[rev-vdW-DF2] rhombohedral BaCa in R-3m, Y at the Ca position, 1 in 16: substitution energy = 0.72 eV
[PBEsol] rhombohedral Ba2PtCuZn6 in R-3m, Ga at the Zn position, 1 in 18: substitution energy = -0.34 eV
[PBEsol] rhombohedral Ag3SnSe3 in R-3, Ga at the Sn position, 1 in 4: substitution energy = 0.25 eV
[HSE06] orthorhombic Sr2Ni4Ga3Sn in C222, Zn at the Ni position (site 2 of 3), 1 in 12: substitution energy = 0.34 eV
[PET-OMAD-S (machine-learned potential)] monoclinic Ti3Co2Pd2As4 in Pm, Ir at the Pd position (10-fold site), 1 in 6: substitution energy = 0.50 eV
[r2SCAN] NbV2Ga2 in P4/mbm, Fe substituting for V, 1 in 12 (remark: doubtful: it includes the strain energy of another functional's geometry): substitution energy = 0.94 eV
[r2SCAN] α-quartz GeO2 in P3121, Mn at the Ge position, 1 in 9: substitution energy = 1.01 eV
[rev-vdW-DF2] rhombohedral LaIrNi2 in R3m, Ag at the Ir position, 1 in 8 (remark: doubtful: it includes the strain energy of another functional's geometry): substitution energy = 0.87 eV